Computed values

SiH3N(CH3)2 adsorbed on Ru/Si-terminated CsCl-type RuSi(110) precovered with 3.1 PF3 per nm², lateral cell area: 0.97 nm² by rev-vdW-DF2 => net Bader charge on the adsorbate 0.16 e, work function change on adsorption -0.55 eV, highest harmonic wavenumber of the adsorbate 3037 cm-1
amorphous phase of In-Ga-Zn-O with 1:1:2 cation stoichiometry, O atom (bonded to 1 Ga and 2 Zn; 2.58 Å from the defect) at an O vacancy holding one H (charge -1; as H on metal; the missing O was bonded to 1 In and 3 Zn; nearest metals Zn at 1.7 Å, In at 1.8 Å, Zn at 2.2 Å, Zn at 2.5 Å and Zn at 3.5 Å) by HSE06 on r2SCAN geometries (remark: such values missed their lab check; a learned potential made the glass; it may ionize in a larger cell; metals trap two of the electrons, and in HSE06 such forms are almost never as stable as charge +1) => quadrupole coupling C_Q of ¹⁷O 4.95 MHz
gas-phase oxidative addition Ru(Me-amd)2(CO) + CH3OH → RuH(Me-amd)2(CH3O)(CO), Me-amd: N,N'-dimethylacetamidinate by transition-state theory with Eckart tunneling on r2SCAN-D4//ωB97X-D3(BJ) (remark: the same calculation in ωB97M-V missed its lab check on rates; part of the path wasn't followed, so the barrier may be higher; may be far slower at low pressure) => log10 of the rate constant in cm³ molecule⁻¹ s⁻¹ (100 °C, high-pressure limit) -21.3, log10 of the rate constant in cm³ molecule⁻¹ s⁻¹ (200 °C, high-pressure limit) -20.0, log10 of the rate constant in cm³ molecule⁻¹ s⁻¹ (300 °C, high-pressure limit) -19.1, log10 of the rate constant in cm³ molecule⁻¹ s⁻¹ (400 °C, high-pressure limit) -18.4
ruthenium monoaluminide (space group Pm-3m, #221), [210] tensile deformation with full transverse and shear relaxation by RPBE => true tensile stress (at 1% tensile strain) 2.38 GPa, true tensile stress (at 2.5% tensile strain) 5.73 GPa, true tensile stress (at 5% tensile strain) 10.8 GPa, true tensile stress (at 7.5% tensile strain) 15.1 GPa, true tensile stress (at 10% tensile strain) 18.8 GPa, true tensile stress (at 12.5% tensile strain) 21.8 GPa
1.5×10²¹ cm⁻³ Pb-doped Si3Ge (P-4m2 host, Si-site dopant fraction 4.17%), ordered-alloy crystal, periodically repeated neutral dopant, C2v site next to 2 Si and 2 Ge, fixed undoped r2SCAN cell, no spin–orbit coupling by HSE06 on r2SCAN geometries (remark: not checked against measurements; another form is close in energy, and other methods may prefer it) => shift on doping of the lowest level into which the valence band edge splits 0.093 eV, spectral weight of the lowest level into which the valence band edge splits 46 %, shift on doping of the second-lowest level into which the valence band edge splits 0.135 eV, spectral weight of the second-lowest level into which the valence band edge splits 45 %
wurtzite BeO (space group P63mc), Ga migration by the interstitial mechanism, path: the lowest for long-range travel within one plane, charge +1 by r2SCAN meta-GGA (remark: a rival form or path lies close; not checked against measurements) => lowest principal value of the saddle's elastic dipole less the ground state's orientation average (positive if it expands the crystal) -3.4 eV, middle principal value of the saddle's elastic dipole less the ground state's orientation average (positive if it expands the crystal) 2.9 eV, highest principal value of the saddle's elastic dipole less the ground state's orientation average (positive if it expands the crystal) 12.5 eV
hexagonal lanthanum(III) oxide, Sb dopant on a La site, charge -1, spin 1/2, about Cs symmetry, nucleus: O with 3 La at 2.28 to 2.33 Å, 3.02 Å from the atom with the most spin by r2SCAN on HSE06 geometries (remark: this charge is never the stable one; the sign means little, as η is near 1) => quadrupole coupling eQVzz/h of ¹⁷O 1.04 MHz
Si3Ge (P-4m2) with O on 2.08% of the Si sites (7.5×10²⁰ cm⁻³), ordered alloy, periodic array of neutral dopants, site beside 2 Si and 2 Ge, at the undoped r2SCAN lattice, site symmetry mm2, no spin-orbit coupling by HSE06 on r2SCAN geometries (remark: not checked against measurements) => shift of the valence band edge on doping (aligned at the host's cores) -0.181 eV, spectral weight kept by the valence band edge 75 %, share of the valence band edge on O 1.6 %
the reaction CHCHCHCC* + O* → CCHCHCC* + OH* on Ir(100) by rev-vdW-DF2 (remark: this method missed its lab check; a lower minimum lies just before the saddle) => activation barrier from the separately adsorbed reactants 0.51 eV
an extra Sb atom in hydrogenated amorphous silicon carbide (SiC:H) with 42% H, mean over cells' lowest sites by r2SCAN meta-GGA (remark: not checked against measurements; the glass is a bond-switching model) => transition level above valence band (+1/0) 0.67 eV, transition level above valence band (0/-1) 1.92 eV
BBr3 + PH3 → BBr2PH2 + HBr (gas-phase protonolysis) by ωB97X-D3(BJ) => B-Br distance (reacting bond in the first reactant) 1.89 Å, B-Br Mayer bond order (reacting bond in the first reactant) 1.38, Hirshfeld charge on the B in the first reactant 0.09 e, H-P distance (reacting bond in the second reactant) 1.42 Å, H-P Mayer bond order (reacting bond in the second reactant) 0.98
Cl on O's site in amorphous In-Ga oxide (In:Ga = 1:5), at an O site originally bonded to Ga at 1.85 Å, Ga at 1.86 Å, In at 2.18 Å by r2SCAN meta-GGA (remark: a learned potential made the glass; not checked against measurements; one site in one model) => Fermi level, counted upwards from the conduction band minimum, at which the ion takes two electrons and parts into a neutral O vacancy and a distant ion (charge +1) 0.46 eV
amorphous phase of In-Ga-Zn-O with 3:2:1 cation stoichiometry, Zn atom (bonded to 4 O at 1.93 to 2.05 Å), no defects, quench #7 by r2SCAN meta-GGA (remark: such values missed their lab check; a learned potential made the glass) => quadrupole coupling C_Q of ⁶⁷Zn 30.9 MHz, field-gradient asymmetry η 0.65
hydroxylated monoclinic ZrO2(-111) surface (4.5 bridging OH/nm²), surface Zr atom (bonded to 6 O; 1.9 Å below the adsorbate-free surface's top heavy atom) beside reacted Ta(NMe2)5 (turned into C10H31N5Ta (with H from the slab, on O)), areal coverage of 0.75 per square nanometer by r2SCAN on r2SCAN+rVV10 geometries (remark: other products may be lower) => Bader charge of Zr (ground state) 2.61 e, Bader charge of Zr (with the core hole, counting its charge) 2.65 e
five-coordinate site of GaF3(01-12), ligand transfer F* + Ga(NMe2)3 → NMe2* + GaF(NMe2)2, which hands NMe2 to a top Ga atom (originally bonded to 5 F), A = 2.01 nm² per surface cell by rev-vdW-DF2//r2SCAN+rVV10 (remark: r2SCAN+rVV10 missed its lab check on barriers; a higher saddle may lie on the way; a lower path may exist; other bonds change too; the saddle may be that of another motion) => overall barrier (largest rise from any state to a later one, desorption included) 2.38 eV
interstitial O near the interface in model 2 of a-SiO2 on a-InGaZnO4, 1.1 Å deep in the a-SiO2 layer measured from interface 2, with bonds to 1 In and 1 O when charged +1, and to 3 In when charged -2 by r2SCAN meta-GGA (remark: one site in one model; the glass itself may hold the carrier; the defect moves or rebonds away from this site; its depth differs with its charge; the same calculation in HSE06 missed its lab check) => transition level above valence band of amorphous InGaZnO4 (+1/0) 0.37 eV
α-cristobalite SiO2(101) slab carrying 4.9 NH2 per nm² of surface, reacted HCl (split into Cl (with no bond to the surface) and H (on N)), areal coverage of 0.61 per square nanometer by r2SCAN on r2SCAN+rVV10 geometries (remark: one of several forms of this termination; the surface is metastable, as it has a lower form; other products may be lower) => shift of the vacuum level by the adsorbate (relative to the adsorbate-free surface) 1.01 eV
cubic Y2O3 (space group Ia-3), Al on Y's site next to a vacancy of O, in its lowest form at each charge by HSE06 hybrid DFT (remark: not checked against measurements) => relaxation volume (charge +2, Fermi level at the valence band top) -11.9 Å³, relaxation volume (charge +2, Fermi level at the conduction band bottom) -2.7 Å³, slope of the formation energy with tensile biaxial strain in the (001) plane (charge +2, Fermi level at the valence band top, minimum over orientations) 109 meV/%, slope of the formation energy with tensile biaxial strain in the (001) plane (charge +2, Fermi level at the valence band top, maximum over orientations) 120 meV/%, slope of the formation energy with tensile strain under uniaxial stress along [110] (charge +2, Fermi level at the valence band top, minimum over orientations) 3 meV/%, slope of the formation energy with tensile strain under uniaxial stress along [110] (charge +2, Fermi level at the valence band top, maximum over orientations) 94 meV/%
F-terminated monoclinic HfO2(001) (7.6 bridging F/nm²), surface Hf atom (bonded to 4 O, 2 F and H; 1.1 Å below the adsorbate-free surface's top heavy atom) beside intact adsorbed GeH4, areal coverage of 0.95 per square nanometer by r2SCAN ΔSCF on r2SCAN+rVV10 geometries (remark: its lab check passed, but had no case like this; one of several forms of this termination; the surface is metastable, as it has a lower form; less sure for a transition metal in a compound) => core-level Hf 4f7/2 binding-energy shift (relative to the substrate's own line) 0.12 eV, initial-state part of the Hf 4f7/2 shift (relative to the substrate's own line) -0.14 eV, final-state (screening) part of the Hf 4f7/2 shift (relative to the substrate's own line) 0.26 eV
a Ga dangling bond (backed by three N) with added O near the interface of Si3N4 on the polar faces of GaN, 0.6 Å into the GaN from interface 1, the Ga face, (0001), of GaN against Si3N4 by HISS (remark: one site in one model; the site was built around H, so may be tight; a lower structure may be missing; the passivant also bonds to other atoms; the defect moves or rebonds away from this site; not checked against measurements) => passivation reaction energy (negative if exothermic) exchanging atoms with O2 molecules (Fermi level at mid-gap of GaN) -3.17 eV, passivation reaction energy (negative if exothermic) from H2O, releasing H2 (Fermi level at mid-gap of GaN) -0.41 eV
additional Cl atom in a-Mo2C, single cell, most stable site, neighbours Mo 2.35, 2.40, 2.42, 2.47, 2.52 Å by r2SCAN meta-GGA (remark: a most stable site has a host atom moved to another place, and a lower one may have been missed; a learned potential made the glass) => Bader charge of Cl -0.77 e, rough partial volume of Cl 10.9 Å³, largest displacement of a host atom (one of Mo) 1.69 Å
clean Au(111), ordered monolayer of the thiol C6H5F9S (R-SH → RS* + ½ H2, R = 1H,1H,2H,2H-perfluorohexyl), 3.43 molecules per square nanometre, with 1 in the computational cell by rev-vdW-DF2 (remark: not checked against measurements; without the herringbone reconstruction) => work function of the uncoated surface 5.47 eV
4H-carborundum (space group P63mc, #186), B dopant on a Si site paired with the F interstitial, 4H polytype, charge -1, spin 1/2, on the quasi-cubic site of Si, about C1 symmetry, nucleus: B with 1 F at 1.39 Å and 3 C at 1.71 to 1.72 Å, part of the defect, 3.22 Å from the atom with the most spin by r2SCAN on HSE06 geometries (remark: this charge is never the stable one; in a test radical the isotropic part was over 25% off the all-electron value) => isotropic ¹¹B hyperfine coupling a 5.52 MHz, axial ¹¹B hyperfine coupling b (A∥ = a + 2b) 2.69 MHz
cubic boron monoarsenide, Li dopant on a B site by HSE06 hybrid DFT => transition level above valence band (+1/-1) 0.34 eV, transition level below conduction band (+1/-1) 1.48 eV, transition level above valence band (-1/-2) 0.85 eV, transition level below conduction band (-1/-2) 0.98 eV